Computed values

Task: estimate the optB88-vdW//rev-vdW-DF2 result for the reaction CH2OH* → CHOH* + H* on Mo(321) (remark: not checked against measurements).
Answer: reaction energy E_rxn, non-interacting separate adsorbates -0.11 eV

Q: What does optB88-vdW//rev-vdW-DF2 give for the bond scission step Si(CH3)(OC(CH3)(CHC(CH3)(O)))(a) → SiOC(CH3)(CHC(CH3)(O))(a) + CH3(a) on the Cu(111) facet (remark: not checked against measurements)?
A: The reaction energy E_rxn, non-interacting separate adsorbates is 1.19 eV.

Task: estimate the optB88-vdW//rev-vdW-DF2 result for the reaction Al(C2H5)3F* → Al(C2H5)3* + F* on Al-terminated RuAl(100) (remark: this method puts whole depositions too far uphill).
Answer: reaction energy E_rxn, non-interacting separate adsorbates 0.19 eV

Q: What does RPBE//rev-vdW-DF2 give for the bond-breaking step that turns adsorbed CH2C into adsorbed CHC plus hydrogen adatom on Al/Co-terminated CoAl(110) (remark: not checked against measurements)?
A: The reaction energy E_rxn, non-interacting separate adsorbates is 0.16 eV.

Task: estimate the rev-vdW-DF2 result for CH3C(CH3)C(CH3)CH3* → CH3C(CH2)C(CH3)CH3* + H* on Ru(0001) (remark: not checked against measurements).
Answer: reaction energy E_rxn, non-interacting separate adsorbates -0.64 eV

Q: What does RPBE//r²SCAN+rVV10 give for the ligand transfer F* + Hacac → acac* + HF, which hands acac to a top Al atom (originally bonded to 6 F) on α-AlF3(01-12) at the hexacoordinated surface site (1.92 nm² cell) (remark: not checked against measurements; the product has a lower form)?
A: The reaction energy ΔE = E(separated products) − E(separated reactants) is 0.29 eV and the E_des of the gaseous product is 0.91 eV.

Task: estimate the rev-vdW-DF2 result for the reaction IrO(Cp)* → Ir(Cp)* + O* on Ir(211) (remark: this method puts whole depositions too far uphill).
Answer: reaction energy E_rxn, non-interacting separate adsorbates -0.88 eV

Q: What does ωB97M-V//r²SCAN+rVV10 give for the reaction [C4H10O3P]* + Ru(tmm)(CO)3 → [C4H10O3P]Ru(tmm)(CO)2* + CO (Ru(tmm)(CO)3 = tricarbonyl(trimethylenemethane)ruthenium) at a full inhibitor layer of butylphosphonic acid (bound by BuPO3H2 + OH* → PC4H10O3* + H2O; 3.4 per nm²), less one molecule per cell, on amorphous SiO2 with 4.1 OH per nm² (1.45 nm² cell) (remark: not checked against measurements; one patch of a glass that a learned potential made; the slab has a lower form)?
A: The reaction energy from the separated reactants to the adsorbed products is 0.24 eV and the net reaction energy with reactants and products at infinite separation is 0.49 eV.

Q: What does RPBE//r²SCAN+rVV10 give for the reaction SiMe2(NMe2)2 → SiMe2(NMe2)* + NMe2* (with further changes of bonds; SiMe2(NMe2)2 = bis(dimethylamino)dimethylsilane) on pristine C54-TiSi2(001) (1.57 nm² cell) (remark: not checked against measurements; other bonds change too; the slab has a lower form)?
A: The reaction energy from the separated reactants to the adsorbed products is 0.04 eV.

Q: What does RPBE//rev-vdW-DF2 give for the elementary step WOF3* + * → WOF2* + F* on tetragonal WSi2(112) with Si termination (remark: this method puts whole depositions too far uphill)?
A: The reaction energy E_rxn, non-interacting separate adsorbates is -0.44 eV.

Q: What does r²SCAN+rVV10//rev-vdW-DF2 give for the reaction MoHCp2* → MoCp2* + H* on Si-terminated tetragonal MoSi2(112) (remark: this method puts whole depositions too far uphill)?
A: The reaction energy E_rxn, non-interacting separate adsorbates is -0.46 eV.

Task: estimate the rev-vdW-DF2 on r²SCAN+rVV10 geometries result for the reaction Si-H + H2 → Si-H + H2 of one molecule with one Si-H bond in hydrogenated a-SiC containing 42 atom % H (Si40C44H60 supercell) (at one 1.5 Å bond picked as typical, with the attacked Si bonded to 1 H and 3 C, and the leaving H to 1 Si) (remark: the same calculation in r2SCAN+rVV10 missed its lab check on reaction energies; the glass is a bond-switching model; an exchange, so it measures only a rearrangement of the glass).
Answer: E(reacted glass) + E(gas-phase by-product) − E(pristine glass) − E(gas-phase reactant) 0.00 eV

Q: What does ωB97M-V//r²SCAN+rVV10 give for the reaction [C5H7O2]* + Ru(tmm)(CO)3 → [C5H7O2]Ru(tmm)(CO)2* + CO (Ru(tmm)(CO)3 = tricarbonyl(trimethylenemethane)ruthenium) at a full inhibitor layer of acetylacetone (enol) (bound by Hacac + OH* → C5H7O2* + H2O; 3.6 per nm²), less one molecule per cell, on a-Al2O3 with a surface OH coverage of 7.2 per nm² (1.11 nm² cell) (remark: not checked against measurements; one patch of a glass that a learned potential made; the slab has a lower form)?
A: The reaction energy from the separated reactants to the adsorbed products is 0.67 eV and the net reaction energy with reactants and products at infinite separation is 0.79 eV.

Task: estimate the rev-vdW-DF2//r²SCAN+rVV10 result for the reaction Cl* + H* → HCl(g) (recombinative desorption) at neighbouring atoms of two dimers in one row (Si-Cl and Si-H) on Si(001)-(2×1) with H on the surrounding sites and one subsurface C atom right under the reaction site (2.36 nm² cell) (remark: not checked against measurements).
Answer: ΔE_rxn (separated products) 3.18 eV, surface reaction energy excluding product desorption 2.91 eV and product desorption energy 0.27 eV

Task: estimate the optB88-vdW//rev-vdW-DF2 result for the reaction Rh(chd)* → Rh* + chd* on Rh(111) (chd: 1,3-cyclohexadiene) (remark: this method puts whole depositions too far uphill).
Answer: reaction energy E_rxn, non-interacting separate adsorbates 0.18 eV

Task: estimate the optB88-vdW//rev-vdW-DF2 result for the reaction MoO(NH)Cl3* → MoO(NH)Cl2* + Cl* on Mo/N-terminated β-Mo2N(001) (remark: this method puts whole depositions too far uphill).
Answer: reaction energy E_rxn, non-interacting separate adsorbates -0.93 eV